Calculated properties

Task: estimate the r²SCAN result for marcasite-type OsP2 (Pnnm, No. 58).
Answer: shear modulus of elasticity 172 GPa and Young's modulus 410 GPa

Task: estimate the r²SCAN result for HfTaN2 (P63/mmc, No. 194).
Answer: shear modulus of elasticity 149 GPa and Young's modulus 385 GPa

Q: What does r2SCAN+rVV10 give for NF3 (R3m, No. 160)?
A: The shear modulus of elasticity is 5 GPa and the Young's modulus is 12 GPa.

Q: What does r²SCAN give for TaWCuAl5 (Pmm2, No. 25)?
A: The shear modulus of elasticity is 107 GPa and the Young's modulus is 261 GPa.

Task: estimate the r²SCAN result for Mg2Hg (I4/mmm, No. 139).
Answer: shear modulus of elasticity 20 GPa and Young's modulus 54 GPa

Q: What does r²SCAN give for La4Be5B11O27F (P1, No. 1)?
A: The shear modulus of elasticity is 118 GPa and the Young's modulus is 287 GPa.

Q: What does r2SCAN+rVV10 give for RbKNaAlH2F4 (P42/mmc, No. 131)?
A: The shear modulus of elasticity is 30 GPa and the Young's modulus is 74 GPa.

Task: estimate the r²SCAN result for orthorhombic perovskite YGaO3.
Answer: shear modulus of elasticity 94 GPa and Young's modulus 245 GPa

Task: estimate the r²SCAN result for Li3BO (R-3m, No. 166).
Answer: shear modulus of elasticity 38 GPa and Young's modulus 90 GPa

Task: estimate the r²SCAN result for Pr2Fe2O3Te2 (I4/mmm, No. 139).
Answer: shear modulus of elasticity 43 GPa and Young's modulus 109 GPa

Q: What does r2SCAN+rVV10 give for Ge2Te3 (R-3, No. 148)?
A: The shear modulus of elasticity is 10 GPa and the Young's modulus is 25 GPa.

Task: estimate the r²SCAN result for WRh (P4/mmm, No. 123).
Answer: shear modulus of elasticity 167 GPa and Young's modulus 427 GPa

Task: estimate the r²SCAN result for TlNpO4 (P21/c).
Answer: shear modulus of elasticity 23 GPa and Young's modulus 58 GPa

Q: What does r²SCAN give for Hf2GaC (P63/mmc, No. 194)?
A: The shear modulus of elasticity is 110 GPa and the Young's modulus is 266 GPa.

Task: estimate the r2SCAN+rVV10 result for Mg2HgZnTe4 (I-4, No. 82).
Answer: shear modulus of elasticity 15 GPa and Young's modulus 41 GPa

Task: estimate the r²SCAN result for B2 PdIn.
Answer: shear modulus of elasticity 35 GPa and Young's modulus 97 GPa